DFT results

Formula & Symmetry & Case & Functional & Calculated direct band gap [eV] \\
\hline
CsSbTe$_{2}$ & R3m, rhombohedral & - & DD-RSH-CAM & 1.632 \\
wolframite-type InVO4 & P2/c & +0.8% biaxial strain in the (001) plane & HSE06 & 3.026 \\